Computed values

When a pair made of the H interstitial and substitutional La on the Hf site in o-hafnia in No. 29 (charge +1, spin 1/2, about C1 symmetry, nucleus: Hf with 7 O at 2.02 to 2.29 Å, 2.09 Å from the atom with the most spin) is calculated with hybrid DFT (HSE06) (remark: a lower, rearranged state exists; the electron may be partly the host's own; the isotropic part lacks core polarization), the isotropic ¹⁷⁷Hf hyperfine coupling a is -25.5 MHz and the axial ¹⁷⁷Hf hyperfine coupling b (A∥ = a + 2b) is -1.00 MHz.